First-principles data

[DFT (r2SCAN)] monoclinic HfO2, Al replacing Hf complexed with a vacant O site, O site surrounded by 4 Hf atoms averaging 2.20 Å away, m_tot(q = 0) = 1 μB, m_tot(q = -1) = 0 μB, q = 0 not in its ground-state configuration (remark: such values missed their lab check): ΔE_rel at q = 0, initial geometry q = -1 = 0.95 eV, dimensionless Huang–Rhys coupling constant S for the defect relaxing in charge state 0 from its charge -1 geometry = 28, 1D effective phonon energy ħΩ, charge 0, 0/-1 CCD = 27 meV, ΔE_rel at q = -1, initial geometry q = 0 = 0.93 eV, dimensionless Huang–Rhys coupling constant S for the defect relaxing in charge state -1 from its charge 0 geometry = 27, 1D effective phonon energy ħΩ, charge -1, 0/-1 CCD = 28 meV
[DFT (r2SCAN)] α-Al2O3 (space group R-3c, rhombohedral), W at an interstitial site, spin magnetic moments of 2 and 1 μB in charge states +2 and +1, respectively (remark: such values missed their lab check): ΔE_rel at q = +2, initial geometry q = +1 = 1.10 eV, dimensionless Huang–Rhys coupling constant S for the defect relaxing in charge state +2 from its charge +1 geometry = 13, 1D effective phonon energy ħΩ, charge +2, +2/+1 CCD = 75 meV, ΔE_rel at q = +1, initial geometry q = +2 = 1.09 eV, dimensionless Huang–Rhys coupling constant S for the defect relaxing in charge state +1 from its charge +2 geometry = 13, 1D effective phonon energy ħΩ, charge +1, +2/+1 CCD = 74 meV
[hybrid DFT (HSE06)] 4H-SiC, Sc replacing Si complexed with a vacant Si site, hexagonal and quasi-cubic Si sites, net spin 2 μB at charge -1 and 3 μB at charge -2, metastable configuration at charge -1 (remark: the same atoms are lower as another defect; may be a broken-symmetry spin state; the spin is unsure; the pair isn't bound at some charges; such values missed their lab check): ΔE_rel at q = -1, initial geometry q = -2 = 0.23 eV, dimensionless Huang–Rhys coupling constant S for the defect relaxing in charge state -1 from its charge -2 geometry = 3.4, 1D effective phonon energy ħΩ, charge -1, -1/-2 CCD = 55 meV, ΔE_rel at q = -2, initial geometry q = -1 = 0.24 eV, dimensionless Huang–Rhys coupling constant S for the defect relaxing in charge state -2 from its charge -1 geometry = 3.4, 1D effective phonon energy ħΩ, charge -2, -1/-2 CCD = 55 meV
[hybrid DFT (HSE06)] InGaZnO4 (space group P2/m, monoclinic), Sn replacing Ga complexed with W replacing In, cation-ordered model, 6-fold O-coordinated In site, mean neighbour distance 2.19 Å, spin moment 1 μB at charge +3 and 2 μB at charge +2 (remark: the same atoms are lower as another defect; the pair isn't bound at some charges; from an extrapolated curve; such values missed their lab check): ΔE_rel at q = +2, initial geometry q = +3 = 0.95 eV, dimensionless Huang–Rhys coupling constant S for the defect relaxing in charge state +2 from its charge +3 geometry = 27